Computed values

MACE-MPA-0 (machine-learned potential) gives strontium dihydride in Pnma, #62 (lattice fixed to that of BaH2) a G_H of 8.46 GPa, a Young's modulus E in the Hill approximation of 22.30 GPa, a Poisson's ratio from the Hill-averaged bulk and shear moduli of 0.318, an aggregate compressional wave velocity V_P of 3.420 km s⁻¹, a transverse elastic wave velocity in the polycrystal of 1.768 km s⁻¹ and a θ_D from the mean sound velocity of 223.5 K. PET-OMat-S (machine-learned potential) gives AlGaSb6Y4 in Pm, #6 a G_H of 10.85 GPa, a Young's modulus E in the Hill approximation of 28.48 GPa, a Poisson's ratio from the Hill-averaged bulk and shear moduli of 0.312, an aggregate compressional wave velocity V_P of 2.697 km s⁻¹, a transverse elastic wave velocity in the polycrystal of 1.409 km s⁻¹ and a θ_D from the mean sound velocity of 151.1 K. EAM (force field) gives AuPt in P-6m2, #187 a G_H of 40.23 GPa, a Young's modulus E in the Hill approximation of 111.6 GPa, a C11 of 223.3 GPa, a C12 of 143.0 GPa, a C13 of 127.2 GPa and a C33 of 247.2 GPa. PET-OMat-S (machine-learned potential) gives FeNiSb in F-43m, #216 (remark: not the ground state) a G_H of 27.65 GPa, a Young's modulus E in the Hill approximation of 76.71 GPa, a C11 of 145.2 GPa, a C12 of 97.02 GPa, a C44 of 30.33 GPa and a Poisson's ratio from the Hill-averaged bulk and shear moduli of 0.387.